Compound; Case; Functional; Remark; Defect formation energy [eV]
ordered Hf0.5Ti0.5S2; neutral antisite Hf on the Ti sublattice in a sheet, 36-atom cell, from the pure elements; TPSS; doubtful: it includes the strain energy of another functional's geometry; -0.92